First-principles data

At the r²SCAN + spin-orbit coupling level, Ga₃Co₅Mn₂ (space group No. 166) shows a MAE per unit volume of -0.20 MJ/m³ and a magnetocrystalline anisotropy energy of -0.021 meV per magnetic atom. At the r²SCAN + spin-orbit coupling level, Rh₃NiV₂ (space group No. 65) shows a MAE per unit volume of 0.15 MJ/m³ and a magnetocrystalline anisotropy energy of 0.037 meV per magnetic atom. According to r²SCAN + spin-orbit coupling, MnSn3Se4 (space group Cmmm) has a MAE per unit volume of 0.028 MJ/m³ and a magnetocrystalline anisotropy energy of 0.035 meV per magnetic atom. According to r²SCAN + spin-orbit coupling, YNi10Si2 (space group P4/nmm) has a MAE per unit volume of -0.20 MJ/m³. According to r²SCAN + spin-orbit coupling, NiFeNb (space group No. 74) has a MAE per unit volume of 0.58 MJ/m³ and a magnetocrystalline anisotropy energy of 0.14 meV per magnetic atom. At the r²SCAN + spin-orbit coupling level, Co3Al (space group P4/mmm) shows a MAE per unit volume of -0.77 MJ/m³ and a magnetocrystalline anisotropy energy of -0.073 meV per magnetic atom. According to r²SCAN + spin-orbit coupling, VCo₂Se₄ (space group No. 12) has a MAE per unit volume of 0.071 MJ/m³, a magnetocrystalline anisotropy energy of 0.018 meV per magnetic atom, a magnetocrystalline anisotropy field μ₀H_A of 0.62 T, a κ (magnetic hardness) of 1.05 and an upper bound on (BH)_max of 16 kJ/m³. According to r²SCAN + spin-orbit coupling, Ga₂Rh₃V (space group No. 123) has a MAE per unit volume of 0.027 MJ/m³ and a magnetocrystalline anisotropy energy of 0.014 meV per magnetic atom. According to r²SCAN + spin-orbit coupling, Co2NiRh (space group I-4m2) has a MAE per unit volume of 0.34 MJ/m³, a magnetocrystalline anisotropy energy of 0.033 meV per magnetic atom, a magnetocrystalline anisotropy field μ₀H_A of 0.60 T, a κ (magnetic hardness) of 0.46 and an upper bound on (BH)_max of 385 kJ/m³. At the r²SCAN + spin-orbit coupling level, V2Ni9Sn (space group P4/mmm) shows a MAE per unit volume of 0.12 MJ/m³ and a magnetocrystalline anisotropy energy of 0.050 meV per magnetic atom. At the r²SCAN + spin-orbit coupling level, Au₄MnHf (space group No. 12) shows a MAE per unit volume of 0.12 MJ/m³, a magnetocrystalline anisotropy energy of 0.078 meV per magnetic atom, a magnetocrystalline anisotropy field μ₀H_A of 0.60 T, a κ (magnetic hardness) of 0.79 and an upper bound on (BH)_max of 47 kJ/m³. At the r²SCAN + spin-orbit coupling level, Pt₃Co (space group No. 194) shows a MAE per unit volume of 4.18 MJ/m³, a magnetocrystalline anisotropy energy of 1.5 meV per magnetic atom, a magnetocrystalline anisotropy field μ₀H_A of 16 T, a κ (magnetic hardness) of 3.57, an upper bound on (BH)_max of 82 kJ/m³ and a spin magnetization of 0.64 T. Measurements on Pt3Co (Pm-3m) find a saturation magnetisation of 0.377 T. Measurements on Pt3Co (phase not stated) find a magnetic anisotropy constant of 0.38 MJ/m³ (uniaxial perpendicular Ku, polycrystalline MBE film grown on silica at 300 C). According to r²SCAN + spin-orbit coupling, GaFe₂Zr₂ (space group No. 127) has a MAE per unit volume of -0.13 MJ/m³ and a magnetocrystalline anisotropy energy of -0.034 meV per magnetic atom. According to r²SCAN + spin-orbit coupling, TiZrBr₆ (space group No. 2) has a MAE per unit volume of 0.055 MJ/m³ and a magnetocrystalline anisotropy energy of 0.084 meV per magnetic atom. At the r²SCAN + spin-orbit coupling level, Sn₂MnSc₆ (space group No. 189) shows a MAE per unit volume of -0.025 MJ/m³ and a magnetocrystalline anisotropy energy of -0.032 meV per magnetic atom. At the r²SCAN + spin-orbit coupling level, Pd₅V (space group No. 38) shows a MAE per unit volume of 0.24 MJ/m³ and a magnetocrystalline anisotropy energy of 0.13 meV per magnetic atom.